{"formula": "gamma-brass Au5Zn8", "case": "(100) slab, terminated by a half layer of Au2Zn4, with Au beneath and, on the other side, terminated by a half layer of Au2Zn4, with Au2Zn4 beneath", "xc": "r2SCAN", "average surface energy [J/m2]": 0.93, "tensile surface stress averaged over both faces and all in-plane directions [N/m]": 1.5}